DFT results

## trigonal Sn₄S₆SeTe [P3m1], point defect Al_Sn (site 4 of 4), substituted fraction x = 1/16
rVV10 results
electronic density of states near the Fermi level (within about 0.4 eV): 0.295 states/eV per atom

## LaScNi4 [F-43m]
r2SCAN+rVV10 results
electronic density of states near the Fermi level (within about 0.4 eV): 0.645 states/eV per atom

## CuGa5O8 [F-43m], Cl substituting for O (next to 4 Ga), 1 in 16
HISS results
electronic density of states near the Fermi level (within about 0.4 eV): 0.010 states/eV per atom
net magnetic moment of the simulation cell (spin only): 1 μ_B
largest on-site spin moment: 0.288 μ_B

## HfVS₂Se₂, two-dimensional structure
optPBE-vdW results
electronic density of states near the Fermi level (within about 0.4 eV): 0.490 states/eV per atom
spin polarization P close to the Fermi level: 67.07 %
largest on-site spin moment: 1.109 μ_B

## trigonal YAuIn [P31m], neutral point defect V_Y, simulation box of 27 atoms
r2SCAN results
electronic density of states near the Fermi level (within about 0.4 eV): 0.466 states/eV per atom

## trigonal Ba₃YHf₂O₉ [P3̄m1], point defect K_Ba (site 1 of 2), K doping level: 11.1%
PBEsol results
electronic density of states near the Fermi level (within about 0.4 eV): 0.738 states/eV per atom

## La3CoBi [I4/mcm], Sn substituting for Bi, 1 in 6
r2SCAN results
electronic density of states near the Fermi level (within about 0.4 eV): 0.628 states/eV per atom

## cubic trivanadium silicide, point defect Pb_Si, Pb doping level: 12.5%
SCAN+rVV10 results
electronic density of states near the Fermi level (within about 0.4 eV): 1.079 states/eV per atom

## Y2ZnGa3 [P3m1], neutral Ga vacancy (site 1 of 3), 24-atom cell
LDA results
electronic density of states near the Fermi level (within about 0.4 eV): 0.513 states/eV per atom

## triclinic Sn₄GeSi₇ [P1], point defect Al_Sn (site 2 of 4), substituted fraction x = 1/12
HSE06 results
electronic density of states near the Fermi level (within about 0.4 eV): 0.045 states/eV per atom

## hexagonal W₃CoNiAl₃ [P6̄2c]
SOGGA results
electronic density of states near the Fermi level (within about 0.4 eV): 0.779 states/eV per atom

## Ba2Rh3PdSb4 [P-4m2], neutral Sb vacancy (site 3 of 3), 30-atom cell
HISS results
electronic density of states near the Fermi level (within about 0.4 eV): 0.372 states/eV per atom